DFT results

According to r2SCAN-D4//ωB97X-D3(BJ), the gas-phase DEA reaction PCl<sub>2</sub>Br + e⁻ → PClBr + Cl⁻ (remark: not checked against measurements) has a thermochemical threshold E<sub>th</sub>(0 K) of -0.37 eV. According to PBE0-D3(BJ)//ωB97X-D3(BJ), electron-attachment-induced CHF loss from gas-phase CHF<sub>2</sub>CHF giving CHF<sub>2</sub>⁻ (parent molecule: 1,2,2-trifluoroethyl radical) (remark: not checked against measurements) has a thermochemical threshold E<sub>th</sub>(0 K) of 3.48 eV. At the PBE0-D3(BJ)/SMD//B3LYP-D4 with no outer waters level, the aqueous conversion of [Sn(HO2)(OH)4(H2O)]⁻ (octahedral, singlet, ligand bound by 1 O, protonated at O) to [Sn(HO2)(OH)4]⁻ (trigonal bipyramidal, singlet, ligand bound by 1 O, protonated at O) (balanced by liquid water; ligand, in any protonation state: peroxide) (remark: not checked against measurements) shows a standard Gibbs energy change at 25 °C of -5.5 kJ/mol. At the DD-PBE0 on HSE06 geometries level, B on Si's site next to interstitial Fe in diamond cubic Si [Fd-3m] (charge +1, spin 2, about Cs symmetry) shows a net unpaired spin on all boron atoms combined of 0.08 electrons, a net unpaired spin on all iron atoms combined of 2.65 electrons and a net unpaired spin on all silicon atoms combined of 1.27 electrons. At the r2SCAN+rVV10//rev-vdW-DF2 level, Ru(CO) on the (0001) surface of ruthenium precovered with 9.8 oxygen atoms per nm² (simulation cell of 1.02 nm² in the surface plane) (remark: the same calculation in rev-vdW-DF2 missed its lab check on clean surfaces) shows a formation energy ΔE<sub>f</sub> with respect to solid ruthenium and gaseous CH<sub>4</sub>, H<sub>2</sub>O and H<sub>2</sub> of 3.36 eV and a shift in adsorption energy vs. the clean surface (positive if weaker) of 0.92 eV. According to r2SCAN+rVV10, a free-standing (101) film of 8 cation layers cut from polar orthorhombic (Pca21) HfO2 (polar axis c, with 3 H2O taken up on each face per 36 Å² cell) (remark: not checked against measurements; it may have no barrier to the lower form; only metastable) has an avg. bond length (cation layer no. 7 from the +P surface) of 2.128 Å and an avg. bond length (cation layer no. 8 from the +P surface) of 2.124 Å. According to transition-state theory on optB88-vdW//r2SCAN+rVV10, the reaction O-H* + HfCp2Cl2 → O-Hf(C5H5)Cl2* + CpH (HfCp2Cl2 = dichlorobis(cyclopentadienyl)hafnium) on β-Si<sub>3</sub>N<sub>4</sub>(0001) with mixed OH/NH termination (6.0 and 6.0 groups per nm², respectively) (1.50 nm² periodic slab, gas held at 10 Pa) (remark: r2SCAN+rVV10 missed its lab check on sticking probabilities; the slab has a lower form; with estimated vibrations) has a log10 of the first-order rate constant for reaction of the adsorbed species, in s⁻¹, at 250 °C of -1.7. At the HISS level, Sn<sub>Ga</sub>-V<sub>N</sub> in GaN (μ<sub>tot</sub>(q = +1) = 1 μB, μ<sub>tot</sub>(q = 0) = 0 μB) (remark: such values missed their lab check) shows a vertical luminescence energy for conduction-band electron capture, initial defect charge +1 of 0.06 eV, a vertical electron photoionization energy of the defect in charge state 0 of 1.84 eV, an E<sub>em</sub> for hole capture at q = 0 (vertical, if radiative) of 2.22 eV and a vertical excitation energy from the VBM to the defect level, initial charge state +1 of 3.99 eV.